Formula, System, Functional, Remark, "Mo 3d5/2 BE (vs. EF, one-point calibration to experiment) [eV]", Binding energy offset of the molybdenum 3d5/2 photoemission peak from the substrate's own peak [eV]
"p(2×1)-O/Mo(110) (0.5 ML, threefold hollow)", "surface Mo atom (bonded to 2 O and 10 Mo, and to O of the adsorbate; 1.1 Å below the adsorbate-free surface's top heavy atom) beside reacted BuPO3H2 (split into C4H10O3P (on Mo) and H (on O)), adsorbed at an areal density of 0.55/nm²", PBEsol ΔSCF on r²SCAN+rVV10 geometries, "its lab check passed, but had no case like this; other products may be lower", 228.33, 0.44